Within LC-ωPBE-D3(BJ)/SMD//B3LYP-D4, the H3PO4-aided water scission of the Si-O bond in SiH3-OH, in the aqueous phase (with 3 extra explicit water molecules and 1 M etchant, via an associative route) (remark: this method missed its lab check; the change with temperature is unreliable) is found to have a base-10 logarithm of the per-bond Eyring rate in s⁻¹ at 80 °C and an etchant concentration of 1 mol L⁻¹ of 3.6 and a base-10 logarithm of the per-bond Eyring rate in s⁻¹ at 160 °C and an etchant concentration of 1 mol L⁻¹ of 3.9.